Simulation summary

amorphous indium-zinc oxide (5:1 In:Zn), O atom (bonded to 3 In and 1 Zn; 2.75 Å from the defect) at an O vacancy with one H 2.8 Å away (charge -1; as H on metal; the missing O was bonded to 3 In; the metals nearest to the vacant site are In at 1.5 Å, In at 1.9 Å, In at 2.3 Å, In at 2.8 Å and In at 3.4 Å) by DFT (r2SCAN) (remark: not checked against measurements; a learned potential made the glass; metals trap two of the electrons, and in HSE06 such forms are almost never as stable as charge +1; without the cell's charged background, about 0.2 eV higher per unit of positive charge; with the core hole its sign may differ) -> initial-state chemical shift of the O 1s binding energy from its mean in the defect-free film 0.03 eV, initial-state ΔBE(O 1s) vs. the same atom without the defect -0.35 eV
amorphous indium-gallium oxide (1:5 In:Ga), O atom (bonded to 3 Ga; 2.92 Å from the defect) at an O vacancy holding one H (charge -1; as H on metal; the missing O was bonded to 3 Ga; nearest metals Ga at 1.8 Å, Ga at 1.8 Å, Ga at 2.6 Å, Ga at 3.4 Å and Ga at 3.5 Å) by DFT (r2SCAN) (remark: not checked against measurements; a learned potential made the glass; metals trap two of the electrons, and in HSE06 such forms are almost never as stable as charge +1; includes a lasting rearrangement of the glass; without the cell's charged background, about 0.2 eV higher per unit of positive charge; with the core hole its sign may differ) -> initial-state chemical shift of the O 1s binding energy from its mean in the defect-free film 0.07 eV, initial-state ΔBE(O 1s) vs. the same atom without the defect 0.12 eV
amorphous Ga2O3, O atom (bonded to 2 Ga; 3.21 Å from the defect) at interstitial H (charge +1; as a hydroxyl; nearest metals Ga at 2.4 Å, Ga at 2.7 Å, Ga at 3.1 Å, Ga at 3.3 Å and Ga at 3.3 Å) by DFT (r2SCAN) (remark: not checked against measurements; a learned potential made the glass; without the cell's charged background, about 0.2 eV higher per unit of positive charge; with the core hole its sign may differ) -> initial-state chemical shift of the O 1s binding energy from its mean in the defect-free film -1.05 eV, initial-state ΔBE(O 1s) vs. the same atom without the defect 0.04 eV
amorphous indium gallium zinc oxide with an atomic ratio of In:Ga:Zn = 1:4:1, O atom (bonded to 3 Ga; 2.89 Å from the defect) at an O vacancy (charge +2; the missing O was bonded to 2 Ga and 1 Zn; nearest metals Ga at 2.2 Å, Zn at 2.5 Å, Ga at 2.9 Å, Ga at 3.0 Å and Ga at 3.2 Å) by DFT (r2SCAN) (remark: not checked against measurements; a learned potential made the glass; includes a lasting rearrangement of the glass; without the cell's charged background, about 0.2 eV higher per unit of positive charge; with the core hole its sign may differ) -> initial-state chemical shift of the O 1s binding energy from its mean in the defect-free film 0.63 eV, initial-state ΔBE(O 1s) vs. the same atom without the defect -0.04 eV
amorphous indium gallium zinc oxide with an atomic ratio of In:Ga:Zn = 2:1:1, O atom (bonded to 3 In and 1 Zn; 2.61 Å from the defect) at interstitial H (charge -1; as H on metal; nearest metals In at 1.8 Å, Ga at 1.9 Å, Ga at 2.7 Å, Ga at 3.2 Å and In at 3.2 Å) by DFT (r2SCAN) (remark: not checked against measurements; a learned potential made the glass; the structure isn't a minimum in HSE06; usually not the lowest form at this charge; includes a lasting rearrangement of the glass; without the cell's charged background, about 0.2 eV higher per unit of positive charge; with the core hole its sign may differ) -> initial-state chemical shift of the O 1s binding energy from its mean in the defect-free film -0.09 eV, initial-state ΔBE(O 1s) vs. the same atom without the defect -0.24 eV
amorphous indium gallium zinc oxide with an atomic ratio of In:Ga:Zn = 5:1:6, O atom (bonded to 1 In and 3 Zn; 2.74 Å from the defect) at an O vacancy with one H 3.3 Å away (charge -1; as H on metal; the missing O was bonded to 2 In and 2 Zn; the metals nearest to the vacant site are In at 1.6 Å, Zn at 1.8 Å, Zn at 2.0 Å, Zn at 2.3 Å and Zn at 3.6 Å) by DFT (r2SCAN) (remark: not checked against measurements; a learned potential made the glass; it may ionize in a larger cell; metals trap two of the electrons, and in HSE06 such forms are almost never as stable as charge +1; without the cell's charged background, about 0.2 eV higher per unit of positive charge; with the core hole its sign may differ) -> initial-state chemical shift of the O 1s binding energy from its mean in the defect-free film -0.28 eV, initial-state ΔBE(O 1s) vs. the same atom without the defect 0.17 eV
amorphous gallium-zinc oxide (2:1 Ga:Zn), O atom (bonded to 3 Ga; 2.94 Å from the defect) at an O vacancy with one H 4.1 Å away (charge -1; as H on metal; the missing O was bonded to 2 Ga and 1 Zn; the metals nearest to the vacant site are Zn at 1.3 Å, Ga at 1.4 Å, Ga at 2.5 Å, Ga at 3.3 Å and Ga at 3.7 Å) by DFT (r2SCAN) (remark: not checked against measurements; a learned potential made the glass; metals trap two of the electrons; includes a lasting rearrangement of the glass; without the cell's charged background, about 0.2 eV higher per unit of positive charge; with the core hole its sign may differ) -> initial-state chemical shift of the O 1s binding energy from its mean in the defect-free film -0.20 eV, initial-state ΔBE(O 1s) vs. the same atom without the defect -0.47 eV
amorphous Ga-Zn oxide (Ga:Zn = 1:5), O atom (bonded to 4 Zn; 3.04 Å from the defect) at an O vacancy (charge +2; the missing O was bonded to 4 Zn; nearest metals Zn at 2.1 Å, Zn at 2.4 Å, Zn at 2.6 Å, Zn at 3.0 Å and Ga at 3.2 Å) by DFT (r2SCAN) (remark: not checked against measurements; a learned potential made the glass; includes a lasting rearrangement of the glass; without the cell's charged background, about 0.2 eV higher per unit of positive charge; with the core hole its sign may differ) -> initial-state chemical shift of the O 1s binding energy from its mean in the defect-free film -0.23 eV, initial-state ΔBE(O 1s) vs. the same atom without the defect 0.22 eV
amorphous indium gallium zinc oxide with an atomic ratio of In:Ga:Zn = 1:3:2, O atom (bonded to 1 In and 2 Ga; to 1 In, 2 Ga and 1 Zn without the defect; 2.46 Å from the defect) at interstitial H (charge -1; as H on metal; nearest metals In at 1.9 Å, Ga at 1.9 Å, Zn at 2.0 Å, Ga at 3.1 Å and Ga at 3.3 Å) by DFT (r2SCAN) (remark: not checked against measurements; a learned potential made the glass; usually not the lowest form at this charge; without the cell's charged background, about 0.2 eV higher per unit of positive charge; with the core hole its sign may differ) -> initial-state chemical shift of the O 1s binding energy from its mean in the defect-free film -0.54 eV, initial-state ΔBE(O 1s) vs. the same atom without the defect -0.68 eV
amorphous gallium-zinc oxide (5:1 Ga:Zn), O atom (bonded to 2 Ga; 3.97 Å from the defect) at an O vacancy (charge 0; the missing O was bonded to 3 Ga; nearest metals Ga at 1.5 Å, Ga at 1.6 Å, Ga at 2.8 Å, Ga at 3.1 Å and Ga at 3.7 Å) by DFT (r2SCAN) (remark: not checked against measurements; a learned potential made the glass; with the core hole its sign may differ) -> initial-state chemical shift of the O 1s binding energy from its mean in the defect-free film -0.41 eV, initial-state ΔBE(O 1s) vs. the same atom without the defect 0.30 eV
amorphous indium gallium zinc oxide with an atomic ratio of In:Ga:Zn = 3:1:2, O atom (bonded to 1 In and 3 Zn; 3.94 Å from the defect) at an O vacancy (charge +2; the missing O was bonded to 2 In, 1 Ga and 1 Zn; nearest metals In at 2.0 Å, Ga at 2.1 Å, In at 2.6 Å, Zn at 2.8 Å and Zn at 3.2 Å) by DFT (r2SCAN) (remark: not checked against measurements; a learned potential made the glass; includes a lasting rearrangement of the glass; without the cell's charged background, about 0.2 eV higher per unit of positive charge; with the core hole its sign may differ) -> initial-state chemical shift of the O 1s binding energy from its mean in the defect-free film 0.11 eV, initial-state ΔBE(O 1s) vs. the same atom without the defect 0.23 eV
amorphous indium-gallium oxide (2:1 In:Ga), O atom (of a hydroxyl; neighbours In at 2.03 Å (which has 4 O), In at 2.17 Å (6 O); H at 0.969 Å; 0.97 Å from the defect) at interstitial H (charge +1; as a hydroxyl; nearest metals In at 2.4 Å, In at 2.4 Å, In at 3.0 Å, Ga at 3.1 Å and Ga at 3.1 Å) by DFT (r2SCAN) (remark: not checked against measurements; a learned potential made the glass; without the cell's charged background, about 0.2 eV higher per unit of positive charge; with the core hole its sign may differ) -> initial-state chemical shift of the O 1s binding energy from its mean in the defect-free film 0.20 eV, initial-state ΔBE(O 1s) vs. the same atom without the defect 0.05 eV
amorphous indium gallium zinc oxide with an atomic ratio of In:Ga:Zn = 1:3:6, O atom (bonded to 1 In, 1 Ga and 1 Zn; to 2 In, 1 Ga and 1 Zn without the defect; 1.78 Å from the defect) at interstitial H (charge -1; as a hydroxyl; nearest metals Zn at 2.5 Å, Zn at 2.6 Å, In at 2.7 Å, In at 2.8 Å and In at 3.1 Å) by DFT (r2SCAN) (remark: not checked against measurements; a learned potential made the glass; metals trap two of the electrons, and in HSE06 such forms are almost never as stable as charge +1; without the cell's charged background, about 0.2 eV higher per unit of positive charge; with the core hole its sign may differ) -> initial-state chemical shift of the O 1s binding energy from its mean in the defect-free film -0.03 eV, initial-state ΔBE(O 1s) vs. the same atom without the defect 0.01 eV
amorphous indium gallium zinc oxide with an atomic ratio of In:Ga:Zn = 3:1:1, O atom (bonded to 2 In and 2 Zn; 3.54 Å from the defect) at an O vacancy holding one H (charge -1; as H on metal; the missing O was bonded to 2 In and 2 Zn; nearest metals Zn at 1.7 Å, In at 1.9 Å, Zn at 2.2 Å, In at 2.4 Å and Zn at 3.3 Å) by DFT (r2SCAN) (remark: not checked against measurements; a learned potential made the glass; it may ionize in a larger cell; metals trap two of the electrons, and in HSE06 such forms are almost never as stable as charge +1; without the cell's charged background, about 0.2 eV higher per unit of positive charge; with the core hole its sign may differ) -> initial-state chemical shift of the O 1s binding energy from its mean in the defect-free film -0.27 eV, initial-state ΔBE(O 1s) vs. the same atom without the defect -0.17 eV
amorphous indium-gallium oxide (1:2 In:Ga), O atom (bonded to 4 In; to 3 In without the defect; 3.57 Å from the defect) at interstitial H (charge -1; as a hydroxyl; nearest metals Ga at 2.3 Å, In at 2.5 Å, In at 2.5 Å, In at 2.8 Å and Ga at 3.1 Å) by DFT (r2SCAN) (remark: not checked against measurements; a learned potential made the glass; metals trap two of the electrons, and in HSE06 such forms are almost never as stable as charge +1; includes a lasting rearrangement of the glass; without the cell's charged background, about 0.2 eV higher per unit of positive charge; with the core hole its sign may differ) -> initial-state chemical shift of the O 1s binding energy from its mean in the defect-free film -0.07 eV, initial-state ΔBE(O 1s) vs. the same atom without the defect 0.25 eV
amorphous indium gallium zinc oxide with an atomic ratio of In:Ga:Zn = 4:1:1, O atom (bonded to 2 In, 1 Ga and 1 Zn; 2.99 Å from the defect) at an O vacancy holding one H (charge -1; as H on metal; the missing O was bonded to 1 In and 2 Ga; nearest metals Ga at 1.6 Å, In at 1.7 Å, Ga at 2.1 Å, In at 3.5 Å and In at 3.6 Å) by DFT (r2SCAN) (remark: not checked against measurements; a learned potential made the glass; it may ionize in a larger cell; metals trap two of the electrons, and in HSE06 such forms are almost never as stable as charge +1; without the cell's charged background, about 0.2 eV higher per unit of positive charge; with the core hole its sign may differ) -> initial-state chemical shift of the O 1s binding energy from its mean in the defect-free film -0.24 eV, initial-state ΔBE(O 1s) vs. the same atom without the defect -0.13 eV
amorphous In-Zn oxide (In:Zn = 1:5), O atom (bonded to 4 Zn; 2.87 Å from the defect) at an O vacancy (charge 0; the missing O was bonded to 4 Zn; nearest metals Zn at 1.6 Å, Zn at 1.8 Å, Zn at 1.8 Å, Zn at 2.2 Å and Zn at 2.7 Å) by DFT (r2SCAN) (remark: not checked against measurements; a learned potential made the glass; it may ionize in a larger cell; with the core hole its sign may differ) -> initial-state chemical shift of the O 1s binding energy from its mean in the defect-free film -0.24 eV, initial-state ΔBE(O 1s) vs. the same atom without the defect -0.05 eV
amorphous indium gallium zinc oxide with an atomic ratio of In:Ga:Zn = 5:1:3, O atom (bonded to 1 In, 1 Ga and 2 Zn; 3.12 Å from the defect) at interstitial H (charge +1; as a hydroxyl; nearest metals Zn at 2.4 Å, Ga at 2.4 Å, In at 2.4 Å, In at 2.5 Å and Zn at 2.6 Å) by DFT (r2SCAN) (remark: not checked against measurements; a learned potential made the glass; without the cell's charged background, about 0.2 eV higher per unit of positive charge; with the core hole its sign may differ) -> initial-state chemical shift of the O 1s binding energy from its mean in the defect-free film -0.04 eV, initial-state ΔBE(O 1s) vs. the same atom without the defect 0.15 eV
amorphous gallium-zinc oxide (1:1 Ga:Zn), O atom (bonded to 1 Ga and 2 Zn; 3.11 Å from the defect) at an O vacancy holding two H (charge 0; as two H on metals; the missing O was bonded to 1 Ga and 2 Zn; nearest metals Ga at 1.8 Å, Zn at 2.0 Å, Zn at 2.1 Å, Zn at 2.8 Å and Zn at 3.7 Å) by DFT (r2SCAN) (remark: not checked against measurements; a learned potential made the glass; with the core hole its sign may differ) -> initial-state chemical shift of the O 1s binding energy from its mean in the defect-free film -0.49 eV, initial-state ΔBE(O 1s) vs. the same atom without the defect -0.07 eV
amorphous indium-zinc oxide (2:1 In:Zn), O atom (bonded to 2 In and 2 Zn; 3.63 Å from the defect) at interstitial H (charge -1; as a hydroxyl; nearest metals In at 2.4 Å, In at 2.5 Å, In at 2.6 Å, Zn at 2.6 Å and In at 2.9 Å) by DFT (r2SCAN) (remark: not checked against measurements; a learned potential made the glass; the structure isn't a minimum in HSE06; it may ionize in a larger cell; metals trap two of the electrons, and in HSE06 such forms are almost never as stable as charge +1; includes a lasting rearrangement of the glass; without the cell's charged background, about 0.2 eV higher per unit of positive charge; with the core hole its sign may differ) -> initial-state chemical shift of the O 1s binding energy from its mean in the defect-free film 0.43 eV, initial-state ΔBE(O 1s) vs. the same atom without the defect 0.20 eV
amorphous In-Ga-Zn oxide (In:Ga:Zn = 2:3:1), O atom (bonded to 3 Ga; 3.32 Å from the defect) at interstitial H (charge -1; as H on metal; nearest metals In at 1.7 Å, Zn at 2.7 Å, Zn at 2.9 Å, Ga at 3.3 Å and Ga at 3.8 Å) by DFT (r2SCAN) (remark: not checked against measurements; a learned potential made the glass; usually not the lowest form at this charge; includes a lasting rearrangement of the glass; without the cell's charged background, about 0.2 eV higher per unit of positive charge; with the core hole its sign may differ) -> initial-state chemical shift of the O 1s binding energy from its mean in the defect-free film 0.28 eV, initial-state ΔBE(O 1s) vs. the same atom without the defect -0.01 eV
amorphous indium-zinc oxide (1:2 In:Zn), O atom (bonded to 2 In and 2 Zn; 3.45 Å from the defect) at interstitial H (charge +1; as a hydroxyl; nearest metals Zn at 2.2 Å, In at 2.5 Å, In at 2.7 Å, Zn at 2.8 Å and Zn at 2.9 Å) by DFT (r2SCAN) (remark: not checked against measurements; a learned potential made the glass; without the cell's charged background, about 0.2 eV higher per unit of positive charge; with the core hole its sign may differ) -> initial-state chemical shift of the O 1s binding energy from its mean in the defect-free film -0.04 eV, initial-state ΔBE(O 1s) vs. the same atom without the defect -0.04 eV
amorphous indium-zinc oxide (1:1 In:Zn), O atom (bonded to 4 Zn; 3.74 Å from the defect) at interstitial H (charge -1; as a hydroxyl; nearest metals Zn at 2.3 Å, In at 2.5 Å, Zn at 2.5 Å, Zn at 2.7 Å and In at 3.0 Å) by DFT (r2SCAN) (remark: not checked against measurements; a learned potential made the glass; it may ionize in a larger cell; metals trap two of the electrons, and in HSE06 such forms are almost never as stable as charge +1; includes a lasting rearrangement of the glass; without the cell's charged background, about 0.2 eV higher per unit of positive charge; with the core hole its sign may differ) -> initial-state chemical shift of the O 1s binding energy from its mean in the defect-free film -0.07 eV, initial-state ΔBE(O 1s) vs. the same atom without the defect -0.01 eV
amorphous gallium-zinc oxide (1:2 Ga:Zn), O atom (bonded to 1 Ga and 3 Zn; 2.88 Å from the defect) at interstitial H (charge -1; as a hydroxyl; nearest metals Ga at 2.3 Å, Zn at 2.4 Å, Zn at 2.6 Å, Zn at 2.7 Å and Zn at 3.0 Å) by DFT (r2SCAN) (remark: not checked against measurements; a learned potential made the glass; metals trap two of the electrons, and in HSE06 such forms are almost never as stable as charge +1; includes a lasting rearrangement of the glass; without the cell's charged background, about 0.2 eV higher per unit of positive charge; with the core hole its sign may differ) -> initial-state chemical shift of the O 1s binding energy from its mean in the defect-free film -0.30 eV, initial-state ΔBE(O 1s) vs. the same atom without the defect 0.03 eV
amorphous indium gallium zinc oxide with an atomic ratio of In:Ga:Zn = 2:1:3, O atom (of a hydroxyl; neighbours In at 2.16 Å (which has 6 O), In at 2.20 Å (6 O), In at 2.36 Å (6 O); H at 0.975 Å; 0.98 Å from the defect) at interstitial H (charge +1; as a hydroxyl; nearest metals In at 2.5 Å, Zn at 2.6 Å, In at 2.6 Å, Zn at 2.7 Å and Zn at 2.8 Å) by DFT (r2SCAN) (remark: not checked against measurements; a learned potential made the glass; without the cell's charged background, about 0.2 eV higher per unit of positive charge; with the core hole its sign may differ) -> initial-state chemical shift of the O 1s binding energy from its mean in the defect-free film 0.94 eV, initial-state ΔBE(O 1s) vs. the same atom without the defect 1.42 eV
amorphous In-Ga-Zn oxide (In:Ga:Zn = 10:1:1), O atom (bonded to 2 In and 1 Ga; 3.88 Å from the defect) at interstitial H (charge +1; as a hydroxyl; nearest metals In at 2.5 Å, In at 2.6 Å, In at 2.6 Å, In at 2.7 Å and In at 3.2 Å) by DFT (r2SCAN) (remark: not checked against measurements; a learned potential made the glass; without the cell's charged background, about 0.2 eV higher per unit of positive charge; with the core hole its sign may differ) -> initial-state chemical shift of the O 1s binding energy from its mean in the defect-free film -0.27 eV, initial-state ΔBE(O 1s) vs. the same atom without the defect 0.09 eV
am-In₂O₃, O atom (bonded to 3 In; 2.84 Å from the defect) at interstitial H (charge -1; as H on metal; nearest metals In at 1.8 Å, In at 2.0 Å, In at 3.1 Å, In at 3.2 Å and In at 3.2 Å) by DFT (r2SCAN) (remark: not checked against measurements; a learned potential made the glass; usually not the lowest form at this charge; without the cell's charged background, about 0.2 eV higher per unit of positive charge; with the core hole its sign may differ) -> initial-state chemical shift of the O 1s binding energy from its mean in the defect-free film -0.14 eV, initial-state ΔBE(O 1s) vs. the same atom without the defect -0.06 eV
amorphous indium gallium zinc oxide with an atomic ratio of In:Ga:Zn = 1:2:1, O atom (bonded to 3 In and 1 Zn; 3.56 Å from the defect) at interstitial H (charge -1; as a hydroxyl; nearest metals In at 2.5 Å, Zn at 2.6 Å, In at 2.7 Å, In at 2.7 Å and Zn at 2.8 Å) by DFT (r2SCAN) (remark: not checked against measurements; a learned potential made the glass; it may ionize in a larger cell; metals trap two of the electrons, and in HSE06 such forms are almost never as stable as charge +1; includes a lasting rearrangement of the glass; without the cell's charged background, about 0.2 eV higher per unit of positive charge; with the core hole its sign may differ) -> initial-state chemical shift of the O 1s binding energy from its mean in the defect-free film -0.06 eV, initial-state ΔBE(O 1s) vs. the same atom without the defect 0.07 eV
am-InGaZnO₄, O atom (bonded to 1 In, 1 Ga and 1 Zn; 3.07 Å from the defect) at an O vacancy with one H 2.7 Å away (charge -1; as H on metal; the missing O was bonded to 1 In and 3 Zn; the metals nearest to the vacant site are In at 1.4 Å, Zn at 2.2 Å, Zn at 2.4 Å, Zn at 3.0 Å and In at 3.2 Å) by DFT (r2SCAN) (remark: not checked against measurements; a learned potential made the glass; metals trap two of the electrons, and in HSE06 such forms are almost never as stable as charge +1; includes a lasting rearrangement of the glass; without the cell's charged background, about 0.2 eV higher per unit of positive charge; with the core hole its sign may differ) -> initial-state chemical shift of the O 1s binding energy from its mean in the defect-free film -0.28 eV, initial-state ΔBE(O 1s) vs. the same atom without the defect 0.05 eV
amorphous indium-zinc oxide (1:3 In:Zn), O atom (bonded to 2 In and 2 Zn; 3.27 Å from the defect) at interstitial H (charge -1; as a hydroxyl; nearest metals Zn at 2.3 Å, Zn at 2.4 Å, Zn at 2.5 Å, Zn at 2.5 Å and Zn at 2.5 Å) by DFT (r2SCAN) (remark: not checked against measurements; a learned potential made the glass; it may ionize in a larger cell; metals trap two of the electrons, and in HSE06 such forms are almost never as stable as charge +1; without the cell's charged background, about 0.2 eV higher per unit of positive charge; with the core hole its sign may differ) -> initial-state chemical shift of the O 1s binding energy from its mean in the defect-free film 0.16 eV, initial-state ΔBE(O 1s) vs. the same atom without the defect 0.00 eV
amorphous In-Ga-Zn oxide (In:Ga:Zn = 3:2:1), O atom (bonded to 1 In and 2 Ga; 2.99 Å from the defect) at interstitial H (charge -1; as a hydroxyl; nearest metals Ga at 2.5 Å, In at 2.7 Å, In at 2.9 Å, In at 2.9 Å and In at 3.0 Å) by DFT (r2SCAN) (remark: not checked against measurements; a learned potential made the glass; it may ionize in a larger cell; metals trap two of the electrons, and in HSE06 such forms are almost never as stable as charge +1; includes a lasting rearrangement of the glass; without the cell's charged background, about 0.2 eV higher per unit of positive charge; with the core hole its sign may differ) -> initial-state chemical shift of the O 1s binding energy from its mean in the defect-free film -0.35 eV, initial-state ΔBE(O 1s) vs. the same atom without the defect 0.06 eV
amorphous In-Ga oxide (In:Ga = 1:1), O atom (bonded to 2 In and 1 Ga; 3.17 Å from the defect) at interstitial H (charge -1; as a hydroxyl; nearest metals Ga at 2.3 Å, Ga at 2.5 Å, In at 2.5 Å, In at 3.2 Å and In at 3.2 Å) by DFT (r2SCAN) (remark: not checked against measurements; a learned potential made the glass; metals trap two of the electrons, and in HSE06 such forms are almost never as stable as charge +1; includes a lasting rearrangement of the glass; without the cell's charged background, about 0.2 eV higher per unit of positive charge; with the core hole its sign may differ) -> initial-state chemical shift of the O 1s binding energy from its mean in the defect-free film -0.53 eV, initial-state ΔBE(O 1s) vs. the same atom without the defect -0.49 eV